Calculated properties

Calculations on rhombohedral NiCo$_2$RuSi$_8$ (No. 160) (at 5 GPa) with GGA-PBEsol yield a V/N of 12.8 Å³/atom. Calculations on monoclinic NbTaSe$_5$ (No. 8) with MACE-MPA-0 (machine-learned potential) yield a formation energy of -0.46 eV/atom. With GFN1-xTB (tight binding), we obtain for monoclinic MoNbS$_2$Se$_2$ (No. 6) (remark: without LO-TO splitting) an ω$_{max}$(Γ) of 340 cm⁻¹. Calculations on monoclinic YSc$_4$N$_5$ (No. 12) with GGA-PBE yield a lowest optical phonon frequency at Γ (imaginary shown as negative) of 174.6 cm⁻¹.